formula & symmetry & method & plasma frequency [eV] & √⟨v_F²⟩ [×10⁵ m/s] & ρ$_{0}$ × λ [×10⁻¹⁶ Ω m²] & minimum plasma frequency [eV] & max. plasma freq. [eV] & product of resistivity and electron mean free path along the most favourable axis [×10⁻¹⁶ Ω m²] \\
\hline
Zn$_{4}$ZrCa$_{3}$ & P4/mmm, #123 & r2SCAN & 4.06 & 5.10 & 16.5 & 2.32 & 4.69 & 13.0 \\
MnCrB$_{3}$ & Cmcm, #63 & r2SCAN & 2.98 & 2.78 & 16.9 & 1.85 & 3.55 & 11.9 \\
In$_{2}$AuAg$_{8}$ & C2/m, #12 & r2SCAN & 7.10 & 11.5 & 11.7 & 6.91 & 7.41 & 11.0 \\
IrBaP & Cmce, #64 & r2SCAN & 1.80 & 3.11 & 50.0 & 1.32 & 2.01 & 40.8 \\